First-principles data

An O atom (of a hydroxyl; neighbours In at 2.12 Å (which has 5 O), Zn at 2.17 Å (5 O), In at 2.37 Å (6 O); H at 0.973 Å; 0.97 Å from the defect) at interstitial H (charge +1; as a hydroxyl; nearest metals Ga at 2.6 Å, Zn at 2.7 Å, In at 2.7 Å, In at 3.0 Å and In at 3.0 Å) in amorphous InGaZnO4 (cooled at 270 K/ps) was studied in DFT (r2SCAN) (remark: not checked against measurements; a learned potential made the glass; includes a lasting rearrangement of the glass; without the cell's charged background, about 0.2 eV higher per unit of positive charge; with the core hole its sign may differ), where its initial-state chemical shift of the O 1s binding energy from its mean in the defect-free film equals 1.04 eV and its O 1s binding energy shift in the initial-state approximation, relative to the same atom without the defect equals 0.67 eV.